DFT results

crystal, method, remark, result
TiC/AlN (14 ML)/GaN at −1% strain with In in channel layer 2, LDA, planes in order from the GaN, sheet concentration Ns 23.6 10¹²/cm²; mean barrier height ⟨ΦB⟩ 2.32 eV; minimum buckling height of the nitride planes 0.56 angstrom; depth of the 2DEG 3.44 angstrom; subband level spacing ΔE_sub 0.953 eV
"TiN/(AlN)_7/GaN (ε = −2.4%, In in channel layer no. 3)", PBE, planes in order from the GaN, sheet concentration Ns 15.1 10¹²/cm²; mean barrier height ⟨ΦB⟩ 1.95 eV; minimum buckling height of the nitride planes 0.61 angstrom; depth of the 2DEG 6.00 angstrom; subband level spacing ΔE_sub 1.15 eV
"HfN on nitride planes Al·Al·Al·Al·Al·Al·Al·Al·Al·Al·Al on GaN at −2% strain, In in channel plane 3", PBE, planes in order from the GaN, sheet concentration Ns 37.0 10¹²/cm²; minimum buckling height of the nitride planes 0.60 angstrom; depth of the 2DEG 5.85 angstrom; subband level spacing ΔE_sub 1.17 eV
"NbN on nitride planes Al·Al·Al·Al·Ga·Al·Al·Ga·Al·Al·Ga·Al on GaN at −2.4% strain, In in channel plane 2", PBE, planes in order from the GaN, sheet concentration Ns 17.5 10¹²/cm²; mean barrier height ⟨ΦB⟩ 1.59 eV; minimum buckling height of the nitride planes 0.61 angstrom; depth of the 2DEG 3.80 angstrom; subband level spacing ΔE_sub 1.04 eV
"MoN on nitride planes Al·Al·Ga·Al·Ga·Al·Ga·Al·Ga·Al·Ga·Al·Ga on GaN at +0% strain, In in channel plane 2", PBE, planes in order from the GaN, sheet concentration Ns 14.8 10¹²/cm²; mean barrier height ⟨ΦB⟩ 0.980 eV; minimum buckling height of the nitride planes 0.58 angstrom; depth of the 2DEG 3.78 angstrom; subband level spacing ΔE_sub 0.816 eV
"NbC on GaN with an interlayer of ten aluminum nitride planes followed by one gallium nitride plane (strain −0.2%, indium in plane no. 4 of the channel)", PBE, planes in order from the GaN, sheet concentration Ns 15.7 10¹²/cm²; mean barrier height ⟨ΦB⟩ 2.10 eV; minimum buckling height of the nitride planes 0.58 angstrom; depth of the 2DEG 8.00 angstrom; subband level spacing ΔE_sub 1.01 eV
Sc/AlN (12 ML)/GaN at −1% strain with In in channel plane 4, LDA, planes in order from the GaN, sheet concentration Ns 44.7 10¹²/cm²; mean barrier height ⟨ΦB⟩ 1.34 eV; minimum buckling height of the nitride planes 0.55 angstrom; depth of the 2DEG 7.35 angstrom; subband level spacing ΔE_sub 1.03 eV
"Zr on nitride planes Al·Al·Al·Al·Ga·Ga·Ga on GaN at +0.5% strain, In in channel plane 4", PBE, planes in order from the GaN, sheet concentration Ns 7.83 10¹²/cm²; minimum buckling height of the nitride planes 0.58 angstrom; depth of the 2DEG 8.08 angstrom; subband level spacing ΔE_sub 0.931 eV
"Ti on nitride planes Al·Al·Al·Al·Al·Al·Al·Al·Al on GaN at −2.4% strain, In in channel plane 4", PBE, planes in order from the GaN, sheet concentration Ns 26.8 10¹²/cm²; mean barrier height ⟨ΦB⟩ 1.70 eV; minimum buckling height of the nitride planes 0.61 angstrom; depth of the 2DEG 8.12 angstrom; subband level spacing ΔE_sub 1.18 eV
"Hf on nitride planes Al·Al·Al·Al·Al·Al·Al on GaN at −1% strain, In in channel plane 3", PBE, planes in order from the GaN, sheet concentration Ns 23.4 10¹²/cm²; mean barrier height ⟨ΦB⟩ 1.60 eV; minimum buckling height of the nitride planes 0.59 angstrom; depth of the 2DEG 5.87 angstrom; subband level spacing ΔE_sub 1.05 eV
"TaC on nitride planes Al·Al·Al·Al·Al·Al·Al·Al on GaN at +0% strain, In in channel plane 6", PBE, planes in order from the GaN, sheet concentration Ns 8.37 10¹²/cm²; mean barrier height ⟨ΦB⟩ 2.05 eV; minimum buckling height of the nitride planes 0.58 angstrom; depth of the 2DEG 12.4 angstrom; subband level spacing ΔE_sub 0.775 eV